Q: What does the study of a defect (r²SCAN, against HSE06's band edges) give for F substituting for O (F$_{\mathrm{O}}$) in Ho$_2$Si$_2$O$_7$ [P2$_1$/c]?
A: The defect's formation energy in mid-gap, under the growth that favours it is 1.46 eV.

Q: What does HSE06 give for BeTi(AsO4)2 [I-4]?
A: The net magnetic moment is 0.00 μB per atom.

Task: estimate the r2SCAN result for Sc2OsSi2 [P4/mbm].
Answer: volume 16.4 Å³ per atom

Q: What does r2SCAN give for yttrium tantalate (100) [I4$_1$/amd]?
A: The surface energy is 0.69 J/m².

Q: What does r2SCAN give for V$_5$Mn$_4$Fe$_2$ (107) [I4/mmm]?
A: The work function is 4.06 eV.

Q: What does r²SCAN+rVV10 give for Tl$_2$ZnTe$_2$ [P4$_2$/mcm]?
A: The formation energy is -0.36 eV per atom.

Q: What does r²SCANh give for Ca$_5$V$_3$O$_{13}$ [P6$_3$/m]?
A: The net magnetic moment is 0.00 μB per atom.

Q: What does DD-r²SCANH with spin-orbit coupling give for Ag$_3$TaTe$_4$ [P-43m]?
A: The calculated band gap is 2.13 eV.

Task: estimate the r2SCAN result for AlZrTaO$_6$ [P321] (face: (1 0 0)).
Answer: surface energy of the lowest termination of (100) 1.40 J/m²

Q: What does r2SCAN give for Ca$_4$La$_4$IrPd$_{31}$Al$_8$ [Pmmm] (remark: the magnetic order is undecided)?
A: The largest atomic moment is 0.39 μB, the magnetisation is 0.00 T, the size of the spin polarisation at Fermi level is 0.00 % and the lead of parallel spins over the best other order is -1 meV per magnetic atom.

Q: What does the RPA on the volume (on r²SCAN's orbitals) give for RbHf$_4$Ta$_2$N$_9$ [P-1]?
A: The volume by the RPA is 15.96 Å³ per atom.

Q: What does r²SCAN+rVV10 give for Sc$_4$ZnSb$_5$ [I4/m]?
A: The bulk modulus is 69 GPa.